{"formula": "ordered AlP0.4As0.6", "sg": "R3m, No. 160", "xc": "GGA-PBEsol", "C13 [GPa]": 41.36, "C33 [GPa]": 150.8, "C44 [GPa]": 36.71, "isotropic Poisson ratio (VRH)": 0.272, "theoretical Vickers hardness (Hv, empirical model) [GPa]": 6.314, "longitudinal sound speed in the polycrystalline material [km/s]": 6.465}
{"formula": "Zn2CdS3", "sg": "Cmc21, No. 36", "xc": "GGA-PBEsol", "mean atomic volume [Å³/atom]": 20.9}
{"formula": "PdCo2Si6", "sg": "P-3m1, No. 164", "xc": "optB86b-vdW", "mean density of states in a window of roughly ±0.2 eV centred on EF [states/eV per atom]": 0.251}
{"formula": "Ga2NP", "sg": "P-4m2, No. 115", "xc": "GGA-PBE", "unit-cell parameter a [Å]": 3.568, "c lattice constant [Å]": 5.024}
{"formula": "TlIn (11-20) surface", "sg": "R-3m, No. 166", "case": "8.7 Å thin film", "xc": "revPBE", "surface formation energy [J m⁻²]": 0.24}
{"formula": "bcc lithium (110) surface", "case": "12.1 Å thin film", "xc": "GGA-PBE", "average nearest-neighbor distance [Å]": 2.910, "film thickness measured between the outermost atomic centers [Å]": 9.482, "shortest nearest-neighbor distance [Å]": 2.898}
{"formula": "Al3BiAsSb", "sg": "P3m1, No. 156", "case": "Pb_{Al} (next to 1 As and 3 Sb), 1 of 12 replaced", "xc": "LDA", "ΔE_sub [eV]": 1.37}
{"formula": "ordered PbZr0.5Ti0.5O3", "sg": "Imm2, No. 44", "xc": "GGA-PBE", "average distance between Ti and its 6 nearest neighbours [Å]": 2.014}
{"formula": "ordered MoSe1.25S0.25Te0.5", "case": "2D slab", "xc": "RPBE", "remark": "doubtful", "E_vac − E_VBM [eV]": 5.03}
{"formula": "zinc-blende GaAs", "sg": "F-43m", "case": "(110) surface, 12.2 Å film", "xc": "MS2", "E_vac − E_VBM [eV]": 5.13, "observed": "ionisation energy = 5.4 eV (single crystal, (110) face, cleaved surface, photoelectric yield spectra)"}
{"formula": "orthorhombic strontium hafnate", "sg": "Pnma, No. 62", "case": "Ta_{Hf}, 12.5% Ta doping", "xc": "r²SCAN", "unit-cell parameter a [Å]": 5.775, "b-axis length [Å]": 8.163, "c lattice constant [Å]": 5.760, "average distance from the impurity site to the 6 nearest atoms [Å]": 2.030, "relative variation of the volume per atom [%]": -0.548}
{"formula": "Rb2BrI", "sg": "P4/mmm", "case": "(110) surface, 17.7 Å film", "xc": "WC", "E_vac − E_VBM [eV]": 5.76}
{"formula": "Ag2Cu2Al", "sg": "I4mm, No. 107", "case": "Al_{Cu}⁰ (13-fold site), supercell of 25 atoms", "xc": "LAK", "mean density of states in a window of roughly ±0.4 eV centred on EF [states/eV per atom]": 0.247}
{"formula": "ZrTi2N3", "sg": "I4/mmm, No. 139", "case": "V_{Ti}⁰, 30-atom supercell, elemental reference states", "xc": "r²SCAN+SOC", "remark": "doubtful: it includes the strain energy of another functional's geometry", "formation energy [eV]": 2.42}
{"formula": "ordered W0.25Mo0.75S1.5Se0.5", "sg": "P3m1, No. 156", "case": "V_{Mo}⁰ (site 2 of 3), 36-atom supercell, elemental reference states", "xc": "LDA", "remark": "doubtful: it includes the strain energy of another functional's geometry", "formation energy [eV]": 5.80}
{"formula": "ordered Hf0.25Ti0.75N (010) surface", "sg": "C2/m, No. 12", "case": "4.6 Å thin film", "xc": "MACE-MPA-0 (machine-learned potential)", "surface formation energy [J m⁻²]": 2.77}
{"formula": "TlAlPAs (11-20) surface", "sg": "P3m1, No. 156", "case": "8.2 Å thin film", "xc": "GGA-PBEsol", "calculated minimum direct energy gap [eV]": 1.093}
{"formula": "ThNi2B2C", "sg": "Fmmm", "xc": "r²SCAN", "mean atomic volume [Å³/atom]": 11.5}
{"formula": "GaAlNP", "sg": "Pmm2, No. 25", "case": "V_{P}⁰, biaxially strained by -0.5% in the (001) plane (tetragonal {001}), cell of 32 atoms", "xc": "LDA", "remark": "doubtful", "mean density of states in a window of roughly ±0.4 eV centred on EF [states/eV per atom]": 0.149}
{"formula": "YScInAlN4", "sg": "Pm", "xc": "PBEsol0", "remark": "doubtful: it includes the strain energy of another functional's geometry", "excess enthalpy over a mechanical mixture of R3m YSc2AlN4 and R3m YIn2AlN4 [meV/atom]": 18.84}
{"formula": "Be3ZnSTeSe2 (010) surface", "sg": "Cm, No. 8", "case": "7.6 Å thin film", "xc": "HSE06@PBE", "E_vac − E_VBM [eV]": 6.56}
{"formula": "HfNF", "sg": "P-1, No. 2", "xc": "GGA-PBE", "calculated minimum direct energy gap [eV]": 2.986}
{"formula": "ZrSnN2Cl2", "sg": "C2/m, No. 12", "xc": "PET-OMat-S+D3(BJ) (machine-learned potential)", "Voigt–Reuss–Hill shear modulus [GPa]": 16.17, "Young's modulus E in the Hill approximation [GPa]": 43.66, "isotropic Poisson ratio (VRH)": 0.350}
{"formula": "Zr2Ir", "sg": "I4/mcm, No. 140", "case": "vanadium dopant on a Zr site, 1 of 16 replaced", "xc": "GGA-PBEsol", "mean density of states in a window of roughly ±0.4 eV centred on EF [states/eV per atom]": 1.158}
{"formula": "rutile vanadium dioxide (100) surface", "case": "9.1 Å thin film", "xc": "LDA", "net spin moment [μB/atom]": 0.32}
{"formula": "TiMoSe2Te2", "sg": "P3m1, No. 156", "case": "Te_{Se}⁰ (next to 3 Mo), 24-atom supercell, elemental reference states", "xc": "r²SCAN+rVV10", "remark": "doubtful: it includes the strain energy of another functional's geometry", "formation energy [eV]": 0.57}
{"formula": "ordered Cd0.5Hg0.5S (11-20) surface", "sg": "P3m1, No. 156", "case": "6.2 Å thin film", "xc": "vdW-DF-cx", "EA [eV]": 4.36}
{"formula": "GeCrTe3", "sg": "R-3, No. 148", "case": "2D slab, 1-layer", "xc": "LDA+U", "largest atomic spin magnetic moment [μB]": 3.356}
{"formula": "In4CN3", "sg": "Pm-3m", "case": "neutral N interstitial, 32-atom cell, from the pure elements", "xc": "GGA-PBEsol", "formation energy [eV]": 0.31}
{"formula": "BAl2P2As (100) surface", "sg": "Imm2, No. 44", "case": "7.3 Å thin film", "xc": "GGA-PBE", "remark": "doubtful: it includes the strain energy of another functional's geometry", "surface formation energy [J m⁻²]": 0.86}
{"formula": "ordered Sc0.6In0.4N", "sg": "Immm, No. 71", "case": "In_{Sc}⁰ (site 2 of 2), 30-atom supercell, elemental reference states", "xc": "r²SCAN", "formation energy [eV]": 4.76}
{"formula": "GaTa4Se8", "sg": "F-43m", "case": "(001) surface, 5.2 Å film", "xc": "GGA-PBEsol", "surface formation energy [J m⁻²]": 0.46}